Computed values

formula & space group & system & method & result & experiment \\
\hline
ordered Ta0.25Nb0.75O2 & Cmmm, no. 65 & shear strain of +3.6% between the [010] and [100] directions & DFT-r2SCAN & mean distance to the nearest neighbour 1.999 Å; shortest distance from Nb to its first shell of neighbours 1.946 Å; longest distance from Nb to its first shell of neighbours 2.177 Å & - \\
spinel trisilicon tetranitride & - & +1.6% (110) biaxial strain & DFT-r2SCAN & density 3.924 g/cm³; mean distance to the nearest neighbour 1.818 Å; shortest distance from Si to its first shell of neighbours 1.781 Å; longest distance from Si to its first shell of neighbours 1.905 Å; strain normal to the (110) plane -0.436 % & unstrained Si3N4 (γ, Fd-3m): density 4 g/cm³ \\